r²SCAN predicts that LiPtO(AsO4) (P-1) has a B0 of 84 GPa.
r2SCAN+rVV10 gives lithium vanadium disulfide (C2/m, no. 12) a B0 of 70 GPa.
r2SCAN+rVV10 predicts that Ba1 Cl6 Zr1 (R-3, no. 148) has a B0 of 19 GPa.
r²SCAN predicts that As2 Ga1 Sc1 (Cmc2_1, no. 36) has a B0 of 60 GPa.
r²SCAN gives Al7 B18 (R-3m, no. 166) a B0 of 187 GPa.
r²SCAN predicts that antiperovskite Ti3InN has a B0 of 154 GPa.
r²SCAN gives Al4 Rh1 Si2 Sr1 (P4/mmm, no. 123) a B0 of 69 GPa.
r²SCAN predicts that Al10 Mg1 O16 (R3m, no. 160) has a B0 of 208 GPa.
r2SCAN+rVV10 gives KIn5Te6 (P-3m1) a B0 of 42 GPa.
GGA-PBEsol predicts that Sn4As3Se (I4/mmm) has a B0 of 68 GPa.
r²SCAN gives RaAu (Pm-3m) a B0 of 32 GPa.
r²SCAN gives TlV3O8 (P21/m) a B0 of 32 GPa.
r²SCAN predicts that Mg1 Sb2 (I4_122, no. 98) has a B0 of 33 GPa.
r²SCAN predicts that TiGa3 (Pm-3m) has a B0 of 105 GPa.
r²SCAN gives EuZnGaSi5As2 (P-3m1) a B0 of 77 GPa.
r2SCAN+rVV10 predicts that Bi4 Pd1 (Im-3m, no. 229) has a B0 of 66 GPa.
r²SCAN gives Al3 Au1 Sr1 (I4mm, no. 107) a B0 of 73 GPa.
r2SCAN+rVV10 predicts that Lu3Pd7Au2 (P4/mmm) has a B0 of 158 GPa.
r²SCAN gives Hf3 N6 Ta1 Ti2 (Cm, no. 8) a B0 of 273 GPa.
GGA-PBEsol predicts that La6AuIn2 (P-62m) has a B0 of 42 GPa.
r²SCAN predicts that GaAl3As4 (I-42m) has a B0 of 75 GPa.
r2SCAN+rVV10 predicts that Al1 Si1 Te1 (R-3m, no. 166) has a B0 of 34 GPa.
r2SCAN+rVV10 predicts that Bi2 Ca1 Mg1 Se6 Y6 (Fm-3m, no. 225) has a B0 of 69 GPa.
r2SCAN+rVV10 predicts that Ag1 Cu1 Hg1 Si1 Te4 (I-4, no. 82) has a B0 of 52 GPa.
r²SCAN gives Sc1 Ti1 Y1 (P6_3/mmc, no. 194) a B0 of 52 GPa.
r2SCAN+U+rVV10 gives B1 Cu1 F5 (P-1, no. 2) a B0 of 21 GPa.
r2SCAN+rVV10 gives hafnium carbodiimide (Fddd, no. 70) a B0 of 169 GPa.
r²SCAN gives Nd1 Rh1 Sn1 (P-62m, no. 189) a B0 of 108 GPa.
r²SCAN predicts that Co14 Fe1 Ge1 (P4/mmm, no. 123) has a B0 of 195 GPa.
r²SCAN gives La4 O15 Sr1 Ti4 (P-3c1, no. 165) a B0 of 170 GPa.
r²SCAN gives Be2GeS4 (I-42m) a B0 of 64 GPa.
r2SCAN+rVV10 gives Ge4 S5 (I4/m, no. 87) a B0 of 60 GPa.